Computed values

[r2SCAN] Rh2Al (space group Cmcm): permittivity at 633 nm (ε1) = -10, permittivity at 633 nm (ε2) = 22
[r2SCAN] Ni3Ga (space group I4/mmm): permittivity at 633 nm (ε1) = -13, permittivity at 633 nm (ε2) = 21
[r2SCAN] La4Y3In4 (space group Immm): permittivity at 633 nm (ε1) = -3.3, permittivity at 633 nm (ε2) = 20
[r2SCAN] ScAuSi (space group P6_3mc): permittivity at 633 nm (ε1) = 17, permittivity at 633 nm (ε2) = 25
[r2SCAN] LaNiRhSbP (space group P4/nmm): permittivity at 633 nm (ε1) = 1.5, permittivity at 633 nm (ε2) = 11
[r2SCAN] A15 V3Rh: permittivity at 633 nm (ε1) = -15, permittivity at 633 nm (ε2) = 42
[r2SCAN] LaAu2Zn3 (space group P6/mmm): permittivity at 633 nm (ε1) = -11, permittivity at 633 nm (ε2) = 15
[r2SCAN] CuAl (space group P2_1/m): permittivity at 633 nm (ε1) = -2.8, permittivity at 633 nm (ε2) = 30
[r2SCAN] SrCaPtZn (space group Amm2): permittivity at 633 nm (ε1) = -2.8, permittivity at 633 nm (ε2) = 13
[r2SCAN] Sc4Pd15Bi (space group P4/mmm): permittivity at 633 nm (ε1) = 16, permittivity at 633 nm (ε2) = 26
[r2SCAN] Ti6InSb2 (space group P-62m): permittivity at 633 nm (ε1) = -0.40, permittivity at 633 nm (ε2) = 15
[r2SCAN] LiLuPtPb (space group F-43m): permittivity at 633 nm (ε1) = 20, permittivity at 633 nm (ε2) = 20
[r2SCAN] Sc2NiSi2 (space group P4/mbm): permittivity at 633 nm (ε1) = 11, permittivity at 633 nm (ε2) = 22
[r2SCAN] Sc2SiP (space group Cmcm): permittivity at 633 nm (ε1) = 9.1, permittivity at 633 nm (ε2) = 13
[r2SCAN] Ba2Ag2Zn (space group C2/m): permittivity at 633 nm (ε1) = -9.9, permittivity at 633 nm (ε2) = 11
[r2SCAN] Sc2NbRu5B2 (space group P4/mbm): permittivity at 633 nm (ε1) = 16, permittivity at 633 nm (ε2) = 20
[r2SCAN] SrCaAu (space group Pnma): permittivity at 633 nm (ε1) = -11, permittivity at 633 nm (ε2) = 11
[r2SCAN] La2InAl (space group Imm2): permittivity at 633 nm (ε1) = -4.5, permittivity at 633 nm (ε2) = 26
[r²SCAN+rVV10] La8P3Te4S (space group R-3m): permittivity at 633 nm (ε1) = 4.3, permittivity at 633 nm (ε2) = 1.8
[r2SCAN] Ba3Au4Ga4 (space group Immm): permittivity at 633 nm (ε1) = -8.1, permittivity at 633 nm (ε2) = 13
[r2SCAN] ordered Ta2.5Nb0.5Ir (space group P-4m2): permittivity at 633 nm (ε1) = 5.1, permittivity at 633 nm (ε2) = 37
[r2SCAN] ZrCoRu2B (space group P4/mmm): permittivity at 633 nm (ε1) = 17, permittivity at 633 nm (ε2) = 19
[r2SCAN] FeRuIrGa (space group F-43m): permittivity at 633 nm (ε1) = 13, permittivity at 633 nm (ε2) = 29
[r2SCAN] DyRh3Si2 (space group P6/mmm): permittivity at 633 nm (ε1) = 0.47, permittivity at 633 nm (ε2) = 16